Computed values

- Sn2Rh (#225): MACE-MPA-0 (machine-learned potential) (remark: without LO-TO splitting) highest zone-center phonon 145 cm⁻¹
- In4Se3S (#6): MACE-MPA-0+D3(BJ) (machine-learned potential) (remark: without LO-TO splitting) highest zone-center phonon 268 cm⁻¹
- Al5As3Sb2 (#160): PET-MAD-S 1.6 (machine-learned potential) (remark: without LO-TO splitting) highest zone-center phonon 370 cm⁻¹
- AlCuPtMn (#216): SevenNet-0 (machine-learned potential) (remark: without LO-TO splitting) highest zone-center phonon 226 cm⁻¹
- MnFe2Co (Pmm2): PET-OMat-S (machine-learned potential) (remark: without LO-TO splitting) highest zone-center phonon 310 cm⁻¹
- GaPt8 (#139): PET-OMat-S (machine-learned potential) (remark: without LO-TO splitting) highest zone-center phonon 168 cm⁻¹
- TaRh (P2/m): PET-MAD-S 1.6 (machine-learned potential) (remark: without LO-TO splitting) highest zone-center phonon 193 cm⁻¹
- Sr2CoPtO6 (I4/m): DFT (PBEsol) (remark: without LO-TO splitting) highest zone-center phonon 648 cm⁻¹
- V2MoGe6 (C222): DFT (PBEsol) (remark: without LO-TO splitting) highest zone-center phonon 285 cm⁻¹
- Sc2GeS (#166): DFT (PBEsol) (remark: without LO-TO splitting) highest zone-center phonon 304 cm⁻¹
- Al6Cu7 (#166): DFT (PBEsol) (remark: without LO-TO splitting) highest zone-center phonon 408 cm⁻¹
- In2NbHf5 (#139): PET-OMAD-S (machine-learned potential) (remark: without LO-TO splitting) highest zone-center phonon 204 cm⁻¹